model Ru native oxide: disordered RuO₂ overlayer on Ru(0001), 3.8 OH per nm², reaction O-H* + MoO2Br2 → O-MoO2Br* + HBr, lateral cell area: 1.57 nm² | optB88-vdW//r²SCAN+rVV10 (remark: r2SCAN+rVV10 missed its lab check on barriers; includes a change of the surface's moments; its electronic state is in doubt; one patch of a glass that a learned potential made; the adsorbed molecule has a nearly broken bond) | activation barrier from the adsorbed state 0.96 eV
amorphous HfO₂ with 6.7 OH/nm², reaction O-H* + HfCp(OMe)3 → O-Hf(C5H5)(OMe)2* + MeOH (HfCp(OMe)3 = (cyclopentadienyl)trimethoxohafnium) at a full inhibitor layer of acetic acid (bound by AcOH + OH* → C2H3O2* + H2O; 6.7 per nm²), less one molecule per cell,, lateral cell area: 1.19 nm² | r²SCAN+rVV10 (remark: not checked against measurements; a spectator ligand has slipped on or left its metal; an unconfirmed saddle; one patch of a glass that a learned potential made; other bonds change too) | apparent activation energy relative to the separated reactants -0.34 eV | activation barrier from the adsorbed state 0.57 eV | increase in TS energy caused by the inhibitor, relative to the uninhibited surface, each at its best site 1.66 eV
bare W(110), reaction Hf(MeCp)2Me2 → C14H19Hf* + H* (by C-H scission; Hf(MeCp)2Me2 = dimethylbis(methylcyclopentadienyl)hafnium) at a full inhibitor layer of acetic acid (bound by AcOH → C2H3O2* + ½ H2; 7.4 per nm²), less one molecule per cell,, 1.48 nm² cell, gas at 10 Pa | transition-state theory on optB88-vdW//r²SCAN+rVV10 (remark: not checked against measurements; its electronic state is in doubt; with estimated vibrations) | Arrhenius activation energy at 250 °C, relative to the adsorbed state 2.29 eV | common logarithm of the forward reaction rate coefficient (per second, from the adsorbed state) at 250 °C -10.7
pristine NiAl(110), reaction Ru(EtCp)2 → Ru(EtCp)* + EtCp* (Ru(EtCp)2 = bis(ethylcyclopentadienyl)ruthenium), lateral cell area: 0.92 nm² | rev-vdW-DF2//r²SCAN+rVV10 (remark: not checked against measurements) | annealed-surface reaction energy, separated reactants to adsorbed products -0.26 eV
bare copper(111), reaction [C2H2N3]* + Ru(EtCp)2 → EtCp* + [C2H2N3]Ru(EtCp)* (Ru(EtCp)2 = bis(ethylcyclopentadienyl)ruthenium) at a full inhibitor layer of 1,2,4-triazole (bound by triazole → C2H2N3* + ½ H2; 5.4 per nm²), 1.48 nm² surface unit cell, gas-phase pressure of 10 Pa | transition-state theory on r²SCAN+rVV10 (remark: not checked against measurements; from a constrained structure, not a true saddle; its electronic state is in doubt; with estimated vibrations) | log₁₀ of the Arrhenius prefactor for the surface reaction starting from the adsorbed state, in s⁻¹, at 250 °C 13.9 | common logarithm of the forward reaction rate coefficient (per second, from the adsorbed state) at 250 °C -26.0
model SiOCH: methylated a-SiO₂, 2.8 Si-CH₃ nm⁻², 1.4 OH nm⁻², bis(hexafluoroacetylacetonato)copper adsorbed on a full inhibitor layer of (dimethylamino)trimethylsilane (bound by SiMe3(NMe2) + H* → SiC3H9* + C2H7N; 0.7 per nm²), lateral cell area: 1.45 nm² | optB88-vdW//r²SCAN+rVV10 (remark: not checked against measurements; crowded by its periodic images; one patch of a glass that a learned potential made; the slab may have a lower form) | non-dissociative adsorption energy (negative if bound) -1.35 eV
a-Si₃N₄ with 4.3 NH₂/nm² and 4.3 NH/nm², reaction [C2H4S2]H* + Ru(EtCp)2 → [C2H4S2]Ru(EtCp)* + EtCpH (Ru(EtCp)2 = bis(ethylcyclopentadienyl)ruthenium) at a full inhibitor layer of 1,2-ethanedithiol (bound by ethanedithiol + NH2* → C2H5S2* + NH3; 3.4 per nm²), 1.16 nm² surface unit cell, gas-phase pressure of 10 Pa | transition-state theory on rev-vdW-DF2//r²SCAN+rVV10 (remark: not checked against measurements; its edge-sharing tetrahedra may be unusually reactive; one patch of a glass that a learned potential made; the reference layer relaxed to a lower form; the slab has a lower form; with estimated vibrations) | log kb (base 10, backward reaction, s⁻¹) at 250 °C 4.6 | log10 γ (γ = reaction probability per collision) at 250 °C -13.7
amorphous MoO3 with 4.1 OH per nm² (a model of molybdenum's native oxide), carrying the product of O-H* + Ru(C6H6)(chd) → O-Ru(C6H6)(chd·H)*, reaction Ru(C6H6)(chd·H)* + H2 → RuH(C6H6)* + chd·H2, 1.46 nm² surface unit cell, gas-phase pressure of 10 Pa | transition-state theory on HSE06-D3(BJ)//r²SCAN+rVV10 (remark: not checked against measurements; a lower path may exist; one patch of a glass that a learned potential made; the precursor's own reaction is doubtful; with estimated vibrations) | common logarithm of the forward reaction rate coefficient (per second, from the adsorbed state) at 250 °C -3.7
a-WO₃ with 4.1 OH/nm² (W native oxide model), reaction [C4H9O3P]H* + Hf(NMe2)4 → [C4H9O3P]Hf(NMe2)3* + HNMe2 (Hf(NMe2)4 = tetrakis(dimethylamido)hafnium) at a full inhibitor layer of butylphosphonic acid (bound by BuPO3H2 + OH* → PC4H10O3* + H2O; 1.4 per nm²), lateral cell area: 1.46 nm² | rev-vdW-DF2//r²SCAN+rVV10 (remark: not checked against measurements; may be too low, as electrons probably enter the slab's coarsely sampled conduction band; one patch of a glass that a learned potential made) | adsorbed-product state energy with respect to the isolated reactants -2.00 eV | energy of the separated products relative to the separated reactants -1.36 eV
pristine TiN(100), reaction [C11H19O2]* + Ru(tmm)(CO)3 → [C11H19O2]Ru(tmm)(CO)2* + CO (Ru(tmm)(CO)3 = tricarbonyl(trimethylenemethane)ruthenium) at a full inhibitor layer of 2,2,6,6-tetramethyl-3,5-heptanedione (enol) (bound by Hthd → C11H19O2* + ½ H2; 1.7 per nm²), lateral cell area: 1.78 nm² | optB88-vdW//r²SCAN+rVV10 (remark: not checked against measurements; from a constrained structure, not a true saddle) | apparent activation energy relative to the separated reactants 3.88 eV | activation barrier from the adsorbed state 4.52 eV
bare Ru(10-10), reaction Hf(NMe2)4 → Hf(NMe2)3* + NMe2* (Hf(NMe2)4 = tetrakis(dimethylamido)hafnium), 0.92 nm² cell | optB88-vdW//r²SCAN+rVV10 (remark: r2SCAN+rVV10 missed its lab check on barriers; crowded by its periodic images; its electronic state is in doubt; r2SCAN+rVV10's magnetism here may be an artefact) | activation barrier from the adsorbed state 0.64 eV | apparent activation energy relative to the separated reactants -3.50 eV
Si-OH/Ge-H-terminated Si₀.₅Ge₀.₅(100), every dimer having OH on its Si and H on its Ge, on alternate sides of the row, reaction O-H* + Hf(NMe2)4 → O-Hf(NMe2)3* + HNMe2 (Hf(NMe2)4 = tetrakis(dimethylamido)hafnium), lateral cell area: 1.22 nm² | r²SCAN+rVV10 (remark: not checked against measurements; one random arrangement of the alloy) | adsorbed-product state energy with respect to the isolated reactants -2.31 eV | energy of the separated products relative to the separated reactants -1.49 eV | energy cost of desorbing the volatile by-product 0.83 eV
bare cobalt(0001), MoO2Cl2 adsorbed on a full inhibitor layer of butylphosphonic acid (bound by BuPO3H2 → PC4H10O3* + ½ H2; 5.4 per nm²), lateral cell area: 1.47 nm² | transition-state theory on optB88-vdW//r²SCAN+rVV10 (remark: not checked against measurements; with estimated vibrations) | 250 °C rate constant for desorption as the intact molecule, as log10(k/s⁻¹) 13.0
Al₂O₃ (amorphous, bare surface), bis(ethylcyclopentadienyl)ruthenium adsorbed on a full inhibitor layer of aniline (bound by aniline → C6H6N* + H*; 2.7 per nm²), lateral cell area: 1.11 nm² | transition-state theory on ωB97M-V//r²SCAN+rVV10 (remark: not checked against measurements; one patch of a glass that a learned potential made; with estimated vibrations) | Arrhenius activation energy for molecular desorption (250 °C) 1.44 eV | 150 °C rate constant for desorption as the intact molecule, as log10(k/s⁻¹) 1.0 | 250 °C rate constant for desorption as the intact molecule, as log10(k/s⁻¹) 4.3 | 350 °C rate constant for desorption as the intact molecule, as log10(k/s⁻¹) 6.6
pristine cubic TaN(100), distorted, reaction SiMe3(NMe2) → C5H14NSi* + H* (by C-H scission, on the surface's metal atoms; SiMe3(NMe2) = (dimethylamino)trimethylsilane), lateral cell area: 1.54 nm² | r²SCAN+rVV10 (remark: not checked against measurements; a structure isn't fully relaxed; the ideal slab's distortion is peculiar to this cell) | adsorbed-product state energy with respect to the isolated reactants -2.70 eV
amorphous Si2N2O with 1.7 NH2, 3.4 OH and 3.4 NH per nm², reaction O-H* + Hf(NMe2)4 → O-Hf(NMe2)3* + HNMe2 (Hf(NMe2)4 = tetrakis(dimethylamido)hafnium) at a full inhibitor layer of (dimethylamino)trimethylsilane (bound by SiMe3(NMe2) + H* → SiC3H9* + C2H7N; 2.5 per nm²), 1.18 nm² cell, gas at 10 Pa | transition-state theory on optB88-vdW//r²SCAN+rVV10 (remark: not checked against measurements; from a constrained structure, not a true saddle; its edge-sharing tetrahedra may be unusually reactive; one patch of a glass that a learned potential made; the slab has a lower form; with estimated vibrations) | common logarithm of the forward reaction rate coefficient (per second, from the adsorbed state) at 250 °C -36.2
bare Mo(110), reaction Mo(CO)6 → Mo(CO)5* + CO* at a full inhibitor layer of butanethiol (bound by BuSH → C4H9S* + ½ H2; 5.9 per nm²), less one molecule per cell,, 1.54 nm² cell | rev-vdW-DF2//r²SCAN+rVV10 (remark: not checked against measurements; the inhibitors move aside, over an unknown barrier; the top may be a constrained point on the way into the layer; the top of the way in, as none of the reaction's own was located) | apparent activation energy relative to the separated reactants 1.40 eV | increase in TS energy caused by the inhibitor, relative to the uninhibited surface, each at its best site 6.03 eV
bare platinum(111), reaction [C2H3O2]* + Ru(tmm)(CO)3 → [C2H3O2]Ru(tmm)(CO)2* + CO (Ru(tmm)(CO)3 = tricarbonyl(trimethylenemethane)ruthenium) at a full inhibitor layer of acetic acid (bound by AcOH → C2H3O2* + ½ H2; 7.2 per nm²), lateral cell area: 1.67 nm² | r²SCAN+rVV10 (remark: not checked against measurements; an unconfirmed saddle) | apparent activation energy relative to the separated reactants 1.73 eV | activation barrier from the adsorbed state 2.11 eV
bare CoSi₂(111) slab with a Si-Co-Si top trilayer, tricarbonyl(trimethylenemethane)ruthenium adsorbed on a full inhibitor layer of (dimethylamino)trimethylsilane (bound by SiMe3(NMe2) → SiC5H14N* + H*; 2.7 per nm²), lateral cell area: 1.10 nm² | transition-state theory on optB88-vdW//r²SCAN+rVV10 (remark: not checked against measurements; with estimated vibrations) | 150 °C rate constant for desorption as the intact molecule, as log10(k/s⁻¹) 11.0 | 250 °C rate constant for desorption as the intact molecule, as log10(k/s⁻¹) 12.2 | 350 °C rate constant for desorption as the intact molecule, as log10(k/s⁻¹) 13.1
bare TiSi₂ (C54) (001), reaction Hf(NMe2)4 → C8H23HfN4* + H* (by C-H scission; Hf(NMe2)4 = tetrakis(dimethylamido)hafnium) at a full inhibitor layer of pyridine (bound by pyridine → C5H4N* + H*; 3.8 per nm²), less one molecule per cell,, 1.57 nm² surface unit cell, gas-phase pressure of 10 Pa | transition-state theory on rev-vdW-DF2//r²SCAN+rVV10 (remark: not checked against measurements; from a constrained structure, not a true saddle; its electronic state is in doubt; the slab has a lower form; with estimated vibrations) | common logarithm of the forward reaction rate coefficient (per second, from the adsorbed state) at 250 °C -8.0 | log kb (base 10, backward reaction, s⁻¹) at 250 °C 4.2 | log10 γ (γ = reaction probability per collision) at 250 °C -20.2
amorphous TiO₂ with 4.1 OH·nm⁻² following the surface reaction O-H* + Mo(cht)(CO)₃ → O-Mo(CO)₃(cht·H)*, reaction Mo(CO)3(cht·H)* + H2 → Mo(CO)2(cht·H)(H2)* + CO, 1.46 nm² surface unit cell, gas-phase pressure of 10 Pa | transition-state theory on HSE06-D3(BJ)//r²SCAN+rVV10 (remark: not checked against measurements; a lower path may exist; one patch of a glass that a learned potential made; the ligand could probably leave far faster unaided) | Arrhenius activation energy at 250 °C, relative to the adsorbed state 0.88 eV | common logarithm of the forward reaction rate coefficient (per second, from the adsorbed state) at 250 °C 8.8 | log10 γ (γ = reaction probability per collision) at 250 °C -8.5